r²SCAN run on NaSc3Ga4Hf2N10 (space group P3m1, No. 156), He_i center finished: binding energy of a single interstitial He atom = -1.31 eV, change in cell volume induced by one extra helium atom = 6.3 Å^3, change in total magnetization of the cell upon insertion of one He atom = 0.00 μB
r²SCAN run on Zr4O (space group R-3), interstitial He finished: binding energy of a single interstitial He atom = -2.43 eV, change in cell volume induced by one extra helium atom = 6.3 Å^3, change in total magnetization of the cell upon insertion of one He atom = 0.00 μB
r²SCAN run on Sc4P3 (space group R-3m), interstitial He finished: binding energy of a single interstitial He atom = -1.49 eV, change in cell volume induced by one extra helium atom = 9.2 Å^3, change in total magnetization of the cell upon insertion of one He atom = 0.00 μB
r²SCAN run on Sc4Zr2SiN8 (space group C2/m), interstitial He finished: binding energy of a single interstitial He atom = -0.60 eV, change in cell volume induced by one extra helium atom = 1.4 Å^3, change in total magnetization of the cell upon insertion of one He atom = 0.00 μB
r²SCAN run on aluminum tetraoxycarbide (space group I-4, No. 82), He_i center finished: binding energy of a single interstitial He atom = -0.67 eV, change in cell volume induced by one extra helium atom = 3.9 Å^3, change in total magnetization of the cell upon insertion of one He atom = 0.00 μB
r²SCAN run on RbKAl2Ta2O6F6 (space group Imm2), interstitial He (remark: in a cell of 18 atoms) finished: binding energy of a single interstitial He atom = -0.21 eV, change in cell volume induced by one extra helium atom = 3.4 Å^3
r²SCAN run on Hf2In2N (space group P-3m1), interstitial He finished: binding energy of a single interstitial He atom = -1.73 eV, change in cell volume induced by one extra helium atom = 7.1 Å^3, change in total magnetization of the cell upon insertion of one He atom = 0.00 μB
r²SCAN run on Zr3O3N2 (space group P-1, No. 2), He_i center finished: binding energy of a single interstitial He atom = -0.40 eV, change in cell volume induced by one extra helium atom = 1.0 Å^3, change in total magnetization of the cell upon insertion of one He atom = 0.00 μB
r²SCAN run on Sr3AlO4F (space group I4/mcm, No. 140), He_i center (remark: in a cell of 18 atoms) finished: binding energy of a single interstitial He atom = -1.39 eV, change in cell volume induced by one extra helium atom = 10.1 Å^3
r²SCAN run on hexagonal Nb5Ge3, He_i center finished: binding energy of a single interstitial He atom = -1.90 eV, change in cell volume induced by one extra helium atom = 3.7 Å^3, change in total magnetization of the cell upon insertion of one He atom = 0.00 μB
r²SCAN run on diniobium carbide (space group P-3m1, No. 164), He_i center finished: binding energy of a single interstitial He atom = -3.31 eV, change in cell volume induced by one extra helium atom = 4.7 Å^3, change in total magnetization of the cell upon insertion of one He atom = 0.00 μB
r²SCAN run on moganite (silica), He_i center finished: binding energy of a single interstitial He atom = -0.42 eV, change in cell volume induced by one extra helium atom = 12.2 Å^3